Calculated properties

crystal	symmetry	case	theory	average v$_{F}$ [10⁵ m/s]
hcp Mg	P6$_{3}$/mmc, #194	at 3 GPa	revTPSS	9.793